DFT results

According to MS0, Ru₃Pt₂Ag (Cm) (-1% biaxial strain in the (001) plane) has a density of states N(E) averaged over approximately EF ± 0.2 eV of 1.021 states/eV per atom.
According to HSE06, Sn2GeSiP4 (I-4) has a calculated band gap of 0.00 eV.